Calculated properties

α-cristobalite SiO2(101) surface with 4.9 single silanol groups per nm², band of the O-H stretch of weakly hydrogen-bonded OH bonded to Si (4 modes per cell) at the reacting site after the step O-H* + MoOCl4 → O-MoOCl3* + HCl, 1.6 nm² cell by PBEsol (remark: not checked against measurements; the product may have lower forms) -> absolute IR intensity A per cell (E-field perpendicular to the surface) 150 km/mol